DFT results

Crystal  Space group  Case  Functional  Remark  E_surf [J m⁻²]
Ru-Ir-Co compound RuIr2Co  No. 139  (100) facet, thickness t = 3.7 Å  HSE06  doubtful: it includes the strain energy of another functional's geometry  2.80